Simulation summary

- Mg6YAg4 in P-6m2, neutral magnesium-site vacancy (V_Mg) (13-fold site), 33-atom cell, from the pure elements: r2SCAN+rVV10 (remark: doubtful: it includes the strain energy of another functional's geometry) formation energy 1.4 eV
- HfTaAl4 in F-43m, neutral aluminum on the hafnium site (Al_Hf), 48-atom cell: DFT (LDA) density of states within about 0.4 eV of the Fermi level 0.440 states/eV per atom